Computed values

When NaSrPt₂H₆ (space group No. 123) is calculated with DFT (r2SCAN), the logarithmic mean energy of the phonons that couple in r2SCAN is 59.1 meV, the London penetration depth without defects in r2SCAN is 36 nm, the coherence length without defects in r2SCAN is 78 nm, the spread of the superconducting gap over the Fermi surface in r2SCAN is 78 % and the product of λ and the phonons' mean square energy in r2SCAN is 3779 meV².

When LaTlPb₂ (space group No. 123) is calculated with DFT (r2SCAN), the logarithmic mean energy of the phonons that couple in r2SCAN is 7.4 meV, the London penetration depth without defects in r2SCAN is 46 nm, the coherence length without defects in r2SCAN is 6337 nm, the product of λ and the phonons' mean square energy in r2SCAN is 29 meV² and the depairing current density without defects is 1 MA/cm².

We ran DFT (r2SCAN) on SrPtC₃ (space group No. 191) and found that its logarithmic mean energy of the phonons that couple in r2SCAN is 47.4 meV and its product of λ and the phonons' mean square energy in r2SCAN is 2975 meV².

We ran DFT (r2SCAN) on LuRh₃B₂ (space group No. 191) and found that its logarithmic mean energy of the phonons that couple in r2SCAN is 10.2 meV, its London penetration depth without defects in r2SCAN is 56 nm, its coherence length without defects in r2SCAN is 68 nm, its spread of the superconducting gap over the Fermi surface in r2SCAN is 99 %, its product of λ and the phonons' mean square energy in r2SCAN is 418 meV² and its thermodynamic critical field at 0 K is 65 mT.

We ran DFT (r2SCAN) on ScZr (space group No. 123) and found that its logarithmic mean energy of the phonons that couple in r2SCAN is 12.9 meV, its London penetration depth without defects in r2SCAN is 72 nm, its coherence length without defects in r2SCAN is 46 nm, its spread of the superconducting gap over the Fermi surface in r2SCAN is 44 %, its product of λ and the phonons' mean square energy in r2SCAN is 170 meV² and its thermodynamic critical field at 0 K is 79 mT.

We ran DFT (r2SCAN) on LiSn₂Se₃ (space group No. 63) and found that its logarithmic mean energy of the phonons that couple in r2SCAN is 9.4 meV, its London penetration depth without defects in r2SCAN is 73 nm, its coherence length without defects in r2SCAN is 48 nm, its spread of the superconducting gap over the Fermi surface in r2SCAN is 36 % and its product of λ and the phonons' mean square energy in r2SCAN is 138 meV².

When Ba₂Sr₂Sn₃Si (space group No. 44) is calculated with DFT (r2SCAN), the logarithmic mean energy of the phonons that couple in r2SCAN is 11.0 meV and the product of λ and the phonons' mean square energy in r2SCAN is 38 meV².

We ran DFT (r2SCAN) on LaIrGe (space group No. 109) and found that its logarithmic mean energy of the phonons that couple in r2SCAN is 8.9 meV and its product of λ and the phonons' mean square energy in r2SCAN is 51 meV².

We ran DFT (r2SCAN) on La₃PbC (space group No. 221) and found that its logarithmic mean energy of the phonons that couple in r2SCAN is 12.1 meV, its London penetration depth without defects in r2SCAN is 88 nm, its coherence length without defects in r2SCAN is 87 nm, its spread of the superconducting gap over the Fermi surface in r2SCAN is 92 %, its product of λ and the phonons' mean square energy in r2SCAN is 275 meV² and its depairing current density without defects is 15 MA/cm².

When ordered Nb₃Sn₀.₂₅Ge₀.₇₅ (space group No. 202) is calculated with DFT (r2SCAN), the logarithmic mean energy of the phonons that couple in r2SCAN is 15.4 meV, the London penetration depth without defects in r2SCAN is 97 nm, the coherence length without defects in r2SCAN is 4 nm, the spread of the superconducting gap over the Fermi surface in r2SCAN is 32 % and the product of λ and the phonons' mean square energy in r2SCAN is 505 meV².

We ran DFT (r2SCAN) on LiAl₇ (space group No. 225) and found that its logarithmic mean energy of the phonons that couple in r2SCAN is 27.0 meV, its London penetration depth without defects in r2SCAN is 26 nm, its coherence length without defects in r2SCAN is 1918 nm and its product of λ and the phonons' mean square energy in r2SCAN is 379 meV².

When YScS₂ (space group No. 166) is calculated with DFT (r2SCAN), the logarithmic mean energy of the phonons that couple in r2SCAN is 15.5 meV, the London penetration depth without defects in r2SCAN is 42 nm, the coherence length without defects in r2SCAN is 95 nm, the spread of the superconducting gap over the Fermi surface in r2SCAN is 58 % and the product of λ and the phonons' mean square energy in r2SCAN is 276 meV².

We ran DFT (r2SCAN) on CePt₅Si (space group No. 123) and found that its logarithmic mean energy of the phonons that couple in r2SCAN is 12.9 meV and its product of λ and the phonons' mean square energy is 59 meV².

We ran DFT (r2SCAN) on InSb₂O₆ (space group No. 162) and found that its logarithmic mean energy of the phonons that couple in r2SCAN is 15.3 meV, its London penetration depth without defects in r2SCAN is 107 nm, its coherence length without defects in r2SCAN is 9 nm, its spread of the superconducting gap over the Fermi surface in r2SCAN is 33 % and its product of λ and the phonons' mean square energy in r2SCAN is 1061 meV².

When CaTi3N4 (space group R-3m) is calculated with DFT (r2SCAN), the logarithmic mean energy of the phonons that couple in r2SCAN is 28.2 meV, the London penetration depth without defects in r2SCAN is 66 nm, the coherence length without defects in r2SCAN is 81 nm, the spread of the superconducting gap over the Fermi surface in r2SCAN is 67 % and the product of λ and the phonons' mean square energy in r2SCAN is 895 meV².

We ran DFT (r2SCAN) on Y₂Sc₄TlPbC₂ (space group No. 139) and found that its logarithmic mean energy of the phonons that couple in r2SCAN is 25.8 meV and its product of λ and the phonons' mean square energy is 157 meV².

When Zr₄Ni₄Pb₃Bi (space group No. 215) is calculated with DFT (r2SCAN), the logarithmic mean energy of the phonons that couple in r2SCAN is 18.2 meV and the product of λ and the phonons' mean square energy is 60 meV².

When RhBe₃ (space group No. 164) is calculated with DFT (r2SCAN), the logarithmic mean energy of the phonons that couple in r2SCAN is 24.5 meV, the London penetration depth without defects is 40 nm, the coherence length without defects in r2SCAN is 308 nm, the spread of the superconducting gap over the Fermi surface in r2SCAN is 47 % and the product of λ and the phonons' mean square energy in r2SCAN is 781 meV².

We ran DFT (r2SCAN) on SrAgAu4 (space group F-43m) and found that its logarithmic mean energy of the phonons that couple in r2SCAN is 6.3 meV, its London penetration depth without defects in r2SCAN is 50 nm, its coherence length without defects in r2SCAN is 5687 nm and its product of λ and the phonons' mean square energy in r2SCAN is 25 meV².

We ran DFT (r2SCAN) on Li₅TlB₄ (space group No. 25) and found that its logarithmic mean energy of the phonons that couple in r2SCAN is 21.7 meV, its London penetration depth without defects in r2SCAN is 48 nm, its coherence length without defects in r2SCAN is 248 nm, its spread of the superconducting gap over the Fermi surface in r2SCAN is 272 %, its product of λ and the phonons' mean square energy in r2SCAN is 1579 meV² and its thermodynamic critical field at 0 K is 21 mT.

We ran DFT (r2SCAN) on Hf₃Tc₃ZnGe₂ (space group No. 189) and found that its logarithmic mean energy of the phonons that couple in r2SCAN is 13.1 meV, its London penetration depth without defects in r2SCAN is 119 nm, its coherence length without defects is 55 nm, its spread of the superconducting gap over the Fermi surface in r2SCAN is 75 % and its product of λ and the phonons' mean square energy in r2SCAN is 166 meV².

We ran DFT (r2SCAN) on DyIr₃B₂ (space group No. 191) and found that its logarithmic mean energy of the phonons that couple in r2SCAN is 9.4 meV, its London penetration depth without defects in r2SCAN is 63 nm, its coherence length without defects in r2SCAN is 61 nm, its spread of the superconducting gap over the Fermi surface in r2SCAN is 99 % and its product of λ and the phonons' mean square energy in r2SCAN is 419 meV².

When Li3Ga2 (space group R-3m) is calculated with DFT (r2SCAN), the logarithmic mean energy of the phonons that couple in r2SCAN is 17.9 meV, the London penetration depth without defects in r2SCAN is 40 nm, the coherence length without defects in r2SCAN is 6458 nm and the product of λ and the phonons' mean square energy in r2SCAN is 228 meV².

We ran DFT (r2SCAN) on LaSi2 (space group P6/mmm) and found that its logarithmic mean energy of the phonons that couple in r2SCAN is 16.0 meV, its London penetration depth without defects in r2SCAN is 46 nm, its coherence length without defects in r2SCAN is 31 nm, its spread of the superconducting gap over the Fermi surface in r2SCAN is 17 % and its product of λ and the phonons' mean square energy in r2SCAN is 621 meV².